Computed values

At the r2SCAN-D4//ωB97X-D3(BJ) level, the gas-phase dissociative ionization e⁻ + Ru(MeCp)H → RuH + MeCp⁺ + 2 e⁻ (remark: not checked against measurements; a ground state's spin is unsure) shows a thermochemical threshold energy at 0 K of 11.50 eV.
According to B2GP-PLYP-D3(BJ)//ωB97X-D3(BJ), gaseous MoCp2F2⁻ (quartet, rearranged, anion of: bis(cyclopentadienyl)difluoromolybdenum) has an electronic energy of the doublet relative to the quartet of 0.14 eV.
According to r2SCAN+rVV10, fluorine adatom on a clean niobium (110) surface (adsorbate surface density 0.81 × 10¹⁸ m⁻²) has a shortest bond from adsorbate F to surface Nb of 2.21 Å.
At the scalar-relativistic r2SCAN level, an isolated Li⁰–Pt⁰ atom pair (lowest state found, E(AB) − E(A) − E(B)) (remark: not checked against measurements) shows an interaction energy (0.4 Å apart) of 728.4 eV, an interaction energy (0.45 Å apart) of 520.6 eV, an interaction energy (0.5 Å apart) of 379.2 eV and an interaction energy (0.6 Å apart) of 211.5 eV.
According to r2SCAN+rVV10, the reaction B2H6(g) → BH3* + BH3(g) (dissociative adsorption) at two neighbouring top atoms (bare Si and bare Si) on otherwise H-covered Si(111) (1.15 nm² cell) has a length of the new B-Si bond in the product of 2.02 Å.
At the r2SCAN+rVV10 level, InMe3 adsorbed on fluorinated α-Al2O3(0001), with 15.3 bridging F per nm² (molecularly adsorbed at 0.73 per nm²) shows a deformation energy of the surface of 0.01 eV, a deformation energy of the adsorbate of 0.01 eV, an interaction energy of the deformed adsorbate and surface of -0.47 eV and a nonlocal dispersion term of the adsorption energy of -0.31 eV.
At the r2SCAN level, the Σ29 (730)[001] symmetric tilt grain boundary in bcc Ta shows a shortest Ta-Ta distance of 2.59 Å.
According to r2SCAN-D4//rev-vdW-DF2, the sublimation Al2(C7H8NO)2(Me)4(s) → Al2(C7H8NO)2(Me)4(g) (C7H8NO has SMILES CC([O-])c1ccccn1) (molecular crystal, SG P2/c, 2 f.u./primitive cell, hypothetical packing modeled on the Ga analog) (remark: the same calculation in rev-vdW-DF2 missed its lab check on differences between like compounds) has a static sublimation energy (no vibrations) of 150.5 kJ/mol, a sublimation enthalpy at 298 K (estimated as the static energy minus 2RT) of 145.5 kJ/mol and a D4 dispersion part of the static sublimation energy of 90.7 kJ/mol.
At the HSE06-D3(BJ)//r2SCAN+rVV10 level, the ligand transfer O* + CCl4 → O-CCl3* + Cl*, which hands Cl to a top Ti atom (originally bonded to 5 O) on bare rutile TiO2(110) (1.15 nm² cell) (remark: not checked against measurements; other bonds change too; sensitive to the slab's thickness) shows a reaction energy (from the separated reactants to the product) of -2.77 eV.
According to RPBE//PBE0-D3(BJ), the gas-phase reaction PtF6 → PtF5 + F (remark: not checked against measurements; spin-orbit coupling is treated only roughly) has a reaction enthalpy at 298 K of 252.1 kJ/mol.
At the r2SCAN level, an arsenic atom occupying an oxygen lattice site (AsO) in o-hafnium oxide (space group Pca2₁, orthorhombic) (4a site, nearest neighbours 3 Hf + 1 O, d_avg = 2.21 Å) shows a distance from the As atom to its nearest neighbour, Hf (charge 0) of 2.41 Å, a displacement of the As atom from the lattice site (charge 0) of 0.45 Å, a distance from the As atom to its nearest neighbour, Hf (charge -1) of 2.46 Å and a displacement of the As atom from the lattice site (charge -1) of 0.50 Å.
According to PBE0-D3(BJ)//ωB97X-D3(BJ), the gas-phase ion-pair formation e⁻ + HfCp(NMe2)2 → Hf(NMe2)2⁺ + Cp⁻ + e⁻ (remark: not checked against measurements) has a thermochemical threshold energy at 0 K of 8.12 eV.
According to r2SCAN, a Zn atom (neighbours O at 1.93, 1.98, 2.01 and 2.04 Å; nearest metal Zn at 3.02 Å; 3.02 Å from the defect) at interstitial H (charge +1; as a hydroxyl; nearest metals Ga at 2.4 Å, In at 2.4 Å, In at 2.7 Å, Zn at 2.8 Å and Zn at 3.0 Å) in amorphous In-Ga-Zn oxide (In:Ga:Zn = 2:1:2) (remark: not checked against measurements; a learned potential made the glass; without the cell's charged background, about 0.2 eV higher per unit of positive charge; with the core hole its sign may differ) has an initial-state Zn 1s binding-energy shift (relative to its element's mean in the defect-free film) of -0.11 eV and an initial-state Zn 1s binding-energy shift (relative to the same atom without the defect) of 0.50 eV.
According to DD-RSH-CAM, S on Sb's site in AlSb (space group F-43m) (remark: spin-orbit coupling matters here, and is left out; not converged with the cell's size; a charge may not be stable; this method missed its lab check) has a transition level above valence band (0/-1) of 1.77 eV and a transition level below conduction band (0/-1) of 0.02 eV.
According to r2SCAN+rVV10//rev-vdW-DF2, the reaction 3 Rh(Me-amd)(CO)2(g) + 4 SiH4(g) → Rh3Si4(s) + 3 CH3NCCH2(g) + 3 HCN(g) + 6 CO(g) + 25/2 H2(g) (Me-amd: N,N'-dimethylacetamidinate) (remark: this method missed its lab check, putting depositions too far uphill) has an electronic reaction energy of 9.24 eV, a reaction free energy with each gas at 1 bar (200 °C) of -3.68 eV, a reaction free energy with each gas at 1 bar (300 °C) of -5.95 eV and a reaction free energy with each gas at 1 bar (400 °C) of -8.25 eV.
According to r2SCAN, a Si dangling bond (backed by three Si, a centre of the Pb family) with added H near the interface of SiO2 on Si(110) (0.9 Å into the Si from interface 2) (remark: one site in one model; a lower structure may be missing; the same calculation in HSE06 missed its lab check) has a binding energy (positive if bound) relative to interstitial H 7.7 Å into the Si (Fermi level at the VBM of Si) of 2.05 eV, a binding energy (positive if bound) relative to interstitial H 7.7 Å into the Si (Fermi level at mid-gap of Si) of 2.43 eV and a binding energy (positive if bound) relative to interstitial H 7.7 Å into the Si (Fermi level at the CBM of Si) of 2.43 eV.